With r2SCAN+rVV10 with HSE06 band edges, we obtain for the NaCl(100) (Fm-3m)/Cu2HgSiTe4(001) (I-42m) heterojunction a valence band offset ΔE_v (positive if lower in Cu2HgSiTe4) of -3.31 eV and a conduction band offset ΔE_c (positive if lower in Cu2HgSiTe4) of 2.68 eV.
With r2SCAN+rVV10, we obtain for a ScSe(100) (Fm-3m)/VIr3(100) (Pm-3m) stack an interface separation energy of 3.25 J m⁻², a d_min (film–substrate) of 2.43 Å and a contact potential difference (CPD) of -2.16 eV.
With HSE06 with spin–orbit coupling, we obtain for the junction between SiGe (Ge fraction 0.96875) and SiGe (Ge fraction 0.5625) grown on Ge(001) a conduction band offset ΔE_c (positive if lower in Si0.03125Ge0.96875) of -0.270 eV, a valence band offset ΔE_v (positive if lower in Si0.4375Ge0.5625) of 0.237 eV, a calculated band gap of Si0.03125Ge0.96875 of 0.733 eV and a calculated band gap of Si0.4375Ge0.5625 of 0.699 eV.
With r2SCAN+rVV10, we obtain for a C(110) (Fd-3m)/As2Se3(010) (P21/c) stack a d_min (film–substrate) of 2.03 Å.
Calculations on Fm-3m KCl(100) on F-43m HfPdSn(100) with r2SCAN+rVV10 yield an interface separation energy of 0.642 J m⁻², a d_min (film–substrate) of 2.77 Å and an interface dipole Δ of -2.51 eV.
With r2SCAN+rVV10, we obtain for a NiSb2(010) (Pnnm)/K2Te(111) (Fm-3m) stack, fit 2 (remark: this method failed a lab check: work of separation) an interface separation energy of 0.460 J m⁻².
With r2SCAN+rVV10, we obtain for a Ti5Si4(001) (P41212)/KBr(100) (Fm-3m) stack (remark: this method failed a lab check: work of separation) an interface separation energy of 0.842 J m⁻².
With r2SCAN+rVV10 with HSE06 band edges, we obtain for the CaO2(001) (I4/mmm)/ZrO2(001) (P42/nmc) heterojunction a valence band offset ΔE_v (positive if lower in ZrO2) of 1.28 eV and a conduction band offset ΔE_c (positive if lower in ZrO2) of 0.698 eV.